Calculated properties

With r²SCAN on HSE06 geometries, we obtain for Ge substituting for Zr in monoclinic ZrO2 (P21/c) (charge -1, spin 1/2, about C1 symmetry, nucleus: Zr with 7 O at 2.04 to 2.28 Å, 3.65 Å from the atom with the most spin) (remark: this charge is never the stable one; the isotropic part lacks core polarization; in a test radical the isotropic part was over 25% off the all-electron value) a ⁹¹Zr dipolar hyperfine term T (A∥ = a_iso + 2T) of -1.39 MHz.